Calculated properties

formula; symmetry; system; theory; result; experiment
Lu2Co7Pd5; I4/mmm; -; DFT (r2SCAN); "density 11.00 g/cm³; cohesive energy 4.87 eV/atom; states at Fermi level 0.574 per eV per atom"; -
BiMgO2Cl; Amm2; -; r²SCAN+rVV10; "density 5.91 g/cm³; cohesive energy 4.28 eV/atom"; -
Lu2O(OH)4; P21, monoclinic; -; r²SCAN+D4; "density 6.63 g/cm³; energy above competing phases 31 meV/atom"; -
Ba2CuOsO6; I4/mmm; -; DFT (r2SCAN); "density 7.78 g/cm³; energy above competing phases 12 meV/atom; cohesive energy 5.26 eV/atom; states at Fermi level 0.60 per eV per atom"; -
NaSrZrSbO6; F-43m; -; DFT (r2SCAN); "density 5.31 g/cm³; energy above competing phases 7 meV/atom; cohesive energy 5.50 eV/atom"; -
MnRu2; Pnma, orthorhombic; -; DFT (r2SCAN); "density 10.60 g/cm³; energy above competing phases 67 meV/atom; cohesive energy 5.29 eV/atom; states at Fermi level 0.98 per eV per atom"; -
Mn2Ge5O12; P-1; -; r²SCAN+U+rVV10; "density 5.36 g/cm³; energy above competing phases 64 meV/atom"; -
EuCoGa5; P4/mmm; -; DFT (r2SCAN); "density 7.61 g/cm³; energy above competing phases 51 meV/atom; cohesive energy 3.38 eV/atom; states at Fermi level 0.37 per eV per atom"; -
Ti2Rh; I4/mmm; -; DFT (PBE); "density 7.12 g/cm³; energy above competing phases -100 meV/atom; cohesive energy 6.05 eV/atom; states at Fermi level 0.45 per eV per atom"; Ti2Rh (phase not stated): density = 6.76 g/cm³
CsPaS3; Pm-3m, cubic; -; r²SCAN+rVV10; "density 5.23 g/cm³; energy above competing phases -66 meV/atom; cohesive energy 5.22 eV/atom"; -
CsGaSn2S6; P1; -; DFT (r2SCAN); "density 3.72 g/cm³; energy above competing phases -10 meV/atom; cohesive energy 3.58 eV/atom"; -
AgBa2GaO5; P4/mmm, tetragonal; -; DFT (r2SCAN); "density 6.84 g/cm³; energy above competing phases 71 meV/atom; cohesive energy 4.62 eV/atom; states at Fermi level 0.08 per eV per atom"; -
GdLu3S6; R3; -; DFT (PBE); "density 5.91 g/cm³; energy above competing phases 24 meV/atom; cohesive energy 5.48 eV/atom"; -
sodium oxide; Fm-3m, cubic; -; r²SCAN+rVV10; "density 2.50 g/cm³; cohesive energy 3.09 eV/atom"; density = 2.39 g/cm³ (fluorite, X-ray), cohesive energy = 210 kcal/mol, or 3.04 eV per atom (298 K)
phosphorus pentaiodide; P63/mmc, hexagonal; -; HSE06+D3; "density 5.06 g/cm³; energy above competing phases 202 meV/atom"; -
RaNiI6; R-3, rhombohedral; no spin; r²SCAN+rVV10; "density 6.01 g/cm³; cohesive energy 2.67 eV/atom"; -